r2SCAN run on gallium nitride (GaN) (space group P42/mnm), carriers: holes, per-atom: 0.05 finished: superconducting temperature with 0.05 holes per atom in r2SCAN = 0.0 K, superconducting temperature by anisotropic theory with 0.05 holes per atom in r2SCAN = 0.0 K, electron-phonon coupling λ with 0.05 holes per atom in r2SCAN = 0.17, logarithmic mean energy of the phonons that couple with 0.05 holes per atom in r2SCAN = 29.9 meV